DFT results

hydroxylated (-111) surface of monoclinic HfO2 with 2.3 terminal OH/nm² and 2.3 bridging OH/nm², band of the bend of NH bonded to C and Hf (mixed with the symmetric Hf-O stretch of OH bonded to two Hf; skeletal bend at OH bonded to two Hf; the lower in wavenumber of 2 such; one mode per cell) at the reacting site after the step OH* + aniline → NHPh* + H2O, cell covering 1.3 square nanometres / rev-vdW-DF2 (remark: such values missed their lab check in r2SCAN+rVV10; the product may have lower forms; less sure, as it couples to atoms that were held) / harmonic wavenumber 446 cm-1
a-SiO2 (4.1 OH/nm²), band of the Si-O stretch of O bonded to Ru and Si (mixed with the Si-O stretch of OH bonded to Si; one mode per cell) at the reacting site before the step O-H* + O-Ru(EtCp)* → (O)2Ru* + EtCpH (earlier: Ru(EtCp)(dmpd) binds at O-H and loses dmpd as Hdmpd; dmpd = 2,4-dimethylpentadienyl), cell covering 1.5 square nanometres / PBEsol (remark: such values missed their lab check in r2SCAN+rVV10; one small patch, and a learned potential made the glass) / harmonic wavenumber 975 cm-1
adsorbate-free Mo(110), band of the in-plane vibration of H bonded to three Mo (mixed with the up-and-down vibration of H bonded to three Mo; the 3rd highest in wavenumber of 3 such; one mode per cell) at the reacting site after the step SiH2* → SiH* + H* (earlier: SiH4 dissociates at its bond to H, then the fragment gives H to the face), cell covering 1.1 square nanometres / rev-vdW-DF2 (remark: such values missed their lab check in r2SCAN+rVV10; the product may have lower forms) / harmonic wavenumber 780 cm-1
clean, 2×1-reconstructed (001) face of silicon, band of the wag of SiH2 bonded to C and Si (mixed with the umbrella of SiH3 bonded to Si; one mode per cell) at the reacting site after the step Si2H6(g) → Si2H5* + H* (at the two atoms of one dimer (bare Si and bare C)), cell covering 2.4 square nanometres / rev-vdW-DF2 (remark: the product may have lower forms) / harmonic wavenumber 718 cm-1